Simulation summary

When a Sc_Hf-C_O pair in hafnium dioxide (space group Pca2_1) (charge +2, at a 3-fold site of O, C1 symmetry, atom: the defect's C, with 2 O, 1 Sc and 1 Hf as neighbours) is calculated with DFT-r2SCAN, the Einstein frequency along the stiffest axis (all other atoms fixed) is 920 cm^-1, the Einstein wavenumber along the intermediate principal axis (all other atoms fixed) is 722 cm^-1 and the lowest vibrational wavenumber from the single-atom partial Hessian (all other atoms frozen) is 540 cm^-1.